Calculated properties

With DFT-PBEsol, we obtain for K₂RbGd₃S₆ in C2/m (remark: without LO-TO splitting) an ω_max(Γ) of 261 cm-1.
With WC, we obtain for MoNi2Al in P4/mmm (remark: doubtful) an average band velocity magnitude at E_F of 3.400 10⁵ m/s.
With DFT (r2SCAN), we obtain for Al₂OsTi in F4̄3m a cell length a of 6.123 angstrom, a mass per unit volume of 8.450 g/cc and a mean distance to the closest neighbouring atom of 2.651 angstrom.
Calculations on MgCd4Se5 in I-4m2 with sX-LDA yield a computed lowest direct bandgap of 1.538 eV.
With hybrid DFT (HSE06), we obtain for ordered PtS₁.₇₅Te₀.₂₅ in R3m a minimum optical phonon frequency ω_min at the Γ point (imaginary modes negative) of 86.41 cm-1.
With DFT-PBEsol, we obtain for Al3Si in Pm-3m a volume of 15.6 Å3/atom.
Calculations on MoScN₃ in Ama2 (with the lattice vectors of YMoN₃) with hybrid DFT (HSE06) yield a computed bandgap of 1.53 eV.
Calculations on Cu₂LiSi in Fm3̄m with r2SCAN-L yield an electronic DOS in a window of about ±0.2 eV centered on the Fermi energy of 0.231 states/eV per atom and an average band velocity magnitude at E_F of 10.37 10⁵ m/s.